First-principles data

Task: estimate the r²SCAN+rVV10 result for Ca2MgTe3 in Cmc21, #36.
Answer: static permittivity εs in the screened Coulomb potential of a point charge 13.9

Q: What does r²SCAN+U give for O25TiV9 in P1, #1?
A: The mass density is 3.30 g/cm3 and the E_compound − E_competing phases is 31 meV atom⁻¹.

When CaGeO3 (triclinic, P-1) is measured, the formation enthalpy is -2.6642 eV/atom (298 K).
Task: estimate the r²SCAN result for tetragonal garnet CaGeO3.
Answer: formation energy per atom -2.54 eV/atom

Q: What does r²SCAN+rVV10 give for MgNa2Se4Sn in P4/nbm, #125?
A: The mass density is 4.30 g/cm3, the E_compound − E_competing phases is 53 meV atom⁻¹ and the cohesive energy Ec is 3.33 eV/atom.

In experiments on GaAs (F-43m), the band gap is 1.5 eV (0 K).
Task: estimate the HSE06 result for GaAs in Pnnm.
Answer: calculated electronic band gap 1.35 eV

Q: What does r²SCAN+rVV10 give for Ac2O2Te in I4/mmm?
A: The shear modulus G is 36 GPa and the tensile modulus is 91 GPa.

Q: What does the study of doping limits (r²SCAN, against HSE06's band edges) give for Li5Rb27Si32 in P1, #1?
A: The E_pin(p-type) − E_VBM is 0.66 eV, the n-type doping limit below the conduction band minimum is 0.85 eV and the lower of the two doping limits, each measured into the gap from its band edge is 0.66 eV.

Task: estimate the DD-RSH-CAM with spin-orbit coupling result for GeLi2O5Ti in P4/nmm, #129.
Answer: calculated electronic band gap 7.78 eV

Q: What does LDA give for CsCu7Sn8 in P-3m1?
A: The mass density is 7.70 g/cm3, the E_compound − E_competing phases is 43 meV atom⁻¹ and the density of states at the Fermi level is 0.35 per eV per atom.

Q: What does G0W0 from r²SCAN give for Ba3CF4KN5 in Cmme, #67?
A: The calculated Eg^G₀W₀ is 6.10 eV.

Task: estimate the r²SCAN result for GePt3 in R-3, #148.
Answer: bulk modulus B0 208 GPa

Task: estimate the the study of a defect (r²SCAN, against HSE06's band edges, with one trapped carrier's self-interaction removed) result for Na at the Ca position in Bi3Ca13I9Se4 in R3, #146.
Answer: energy of formation of the defect with the Fermi energy at the gap centre, in the growth limit that favours it 0.14 eV